bare ruthenium(0001), reaction [C6H17N2Si]* + RuCpEt(CO)2 → [C6H17N2Si]Ru(C5H5)Et(CO)* + CO (RuCpEt(CO)2 = dicarbonyl(cyclopentadienyl)(ethyl)ruthenium) at a full inhibitor layer of bis(dimethylamino)dimethylsilane (bound by SiMe2(NMe2)2 → SiC6H17N2* + ½ H2; 1.9 per nm²), in-plane cell area 1.57 nm² | r²SCAN+rVV10 (remark: an unconfirmed saddle) | qB(reacting N, TS) from Bader charge analysis -1.43 e | qB(reacting Ru, TS) from Bader charge analysis 0.83 e | qB(reacting C, TS) from Bader charge analysis 1.08 e
gas-phase dissociative electron attachment e⁻ + SiMe2(OSiMe3) → SiMe(OSiMe3)⁻ + CH3 | PBE0-D3(BJ)//ωB97X-D3(BJ) (remark: not checked against measurements) | 0 K thermochemical threshold energy 2.13 eV
Ni at the coincidence interface of Cu(111) with N-terminated TiN(111), substituting on the most compressed Cu site, one solute atom per 0.66 nm², matched at 4:3 surface cells, rotated by 30°, TiN strained by -2.4% and -2.4% | r2SCAN (remark: not checked against measurements; an idealized interface, with no sites tried inside the TiN) | impurity segregation energy with respect to the substitutional position in bulk Cu (negative = attractive) -0.03 eV
α-quartz silicon(IV) oxide, V_{O}–P_{Si} center, spin state with total moment 0 μB for defect charge +1 and 1 μB for defect charge 0, metastable form of the defect at charge 0 | HSE06 (remark: such values missed their lab check) | energy released on relaxing charge state +1 from the equilibrium geometry of charge state 0 to its own 2.15 eV | Huang-Rhys parameter for charge state +1, from the relaxed geometry of charge state 0 81 | effective vibrational quantum ħΩ at charge +1 along the generalized coordinate Q between charge states +1 and 0 23 meV | effective vibrational quantum ħΩ at charge 0 along the generalized coordinate Q between charge states +1 and 0 24 meV | free-to-bound emission linewidth at 0 K (hole capture in charge state 0) 0.64 eV
beta-trisilicon tetranitride (P63/m), V_{N}–Si_{N} center, at N sites with 3 Si neighbors (average 1.73 Å) and 3 Si neighbors (average 1.74 Å), spin moment 0 μB in the +2 charge state and 1 μB in the +1 charge state, with the +2 charge state in a metastable structure | r2SCAN | ΔQ (+2/+1) 2.14 amu^½ Å | maximum ionic displacement between the +2 and +1 charge states 0.27 angstrom
amorphous InGaZnO4 (a-InGaZnO4), In atom (bonded to 6 O; 3.52 Å from the defect) at interstitial H (charge -1; as H on metal; nearest metals Zn at 1.7 Å, Zn at 1.7 Å, Ga at 2.2 Å, In at 2.8 Å and In at 3.0 Å) | r2SCAN (remark: such values missed their lab check, which had only other elements; a learned potential made the glass; usually not the lowest form at this charge; the sign means little, as η is near 1) | C_Q(¹¹⁵In) -107 MHz | electric field gradient asymmetry parameter 0.99
F⁺ elimination from FCN⁺ in vacuum to yield CN, parent molecule: cyanogen fluoride | ωB97M-V//ωB97X-D3(BJ) (remark: not checked against measurements; unsure, as CCSD(T) disagrees) | 0 K dissociation energy 9.88 eV
Mg-for-Ni substitution at the Σ5 (310)[001] symmetric tilt grain boundary in NiAl of CsCl type, most energetically favourable site, 1 impurity atom per 0.78 nm² | r2SCAN | distance from the Mg solute to the nearest Ni atom 2.30 angstrom | distance from the Mg solute to the nearest Al atom 2.65 angstrom | QTAIM charge of the Mg solute 1.57 e | Voronoi polyhedral volume of the Mg solute atom 15.1 Å^3